Computed values

According to HSE06, Zr2Ru3Sb2 (10-11) (R3m, rhombohedral) (outermost layer Sb, subsurface Ru, Zr, Ru, Sb and Ru, from the bulk band edges) has an ionization potential of 4.33 eV.
According to HSE06, Zr2Pt2GaBi (001) (I-42d, tetragonal) (outermost layer half a plane of Pt, subsurface Zr2GaBi, from the bulk band edges) has an ionization potential of 4.69 eV.
According to HSE06, orthorhombic perovskite lanthanum indate (110) (outermost layer O (out of LaO), subsurface half a plane of O, La (out of LaO) and O, from the bulk band edges) has an ionization potential of 6.80 eV.
According to HSE06, the (010) surface of Mg2GeO4 (Pnma) (ending in half a plane of Mg over O, from the bulk band edges) has an ionization potential of 8.06 eV.
According to HSE06, Sr6Se5S (10-1) (C2/m, monoclinic) (outermost layer Sr6Se5S, subsurface Sr6Se5S, from the bulk band edges) has an ionization potential of 5.06 eV.
At the r2SCAN level, the (001) surface of La2GaN3 (C2/c) (ending in N over La, from the bulk band edges) shows an ionization potential of 4.19 eV.
At the r2SCAN+rVV10 level, chalcopyrite ZnGeSb2 (101) (outermost layer half a plane of Sb, subsurface Zn, Sb and Ge, from the bulk band edges) shows an ionization potential of 4.25 eV.
According to r2SCAN, the (100) surface of BiMgO(AsO4) (P-1, triclinic) (outermost layer BiO, subsurface O, from the bulk band edges) has an ionization potential of 6.31 eV.